At the BEEF-vdW on rescaled rev-vdW-DF2 geometries level, Sb in place of one Nb atom 2.2 Å below the Nb(110) surface (remark: the same calculation in rev-vdW-DF2 missed its lab check on pure metals) shows a ΔE_sub (Sb from SbH₃(g) − 3/2 H₂(g), Nb to Nb(s)) of -1.62 eV and a segregation energy E_seg with respect to the same type of site at a depth of 4.6 Å (negative if this site is favoured) of 0.51 eV. At the rev-vdW-DF2 level, the reaction Mo(N(CH3)2)2(NH)* → Mo(N(CH3)2)(NH)* + N(CH3)2* on Mo/N-terminated β-Mo2N(001) (remark: this method missed its lab check; only an estimate, as no saddle converged) shows an activation energy from the adsorbed reactant of 0.51 eV. At the PBE0-D3(BJ)//ωB97X-D3(BJ) level, the gas-phase dissociative electron attachment e⁻ + AlMe2(OiPr) → AlMe(OiPr) + CH3⁻ (remark: not checked against measurements) shows a thermodynamic energy threshold E_thr at 0 K of 3.45 eV. According to r2SCAN, H hopping between interstitial positions in tetragonal copper dialuminide in I4/mcm (at the highest-energy transition state for diffusion along [001], H coordinated by 4 Al) (remark: rough, from a coarse k-mesh) has a trace of the relaxation volume tensor of 2.7 Å3.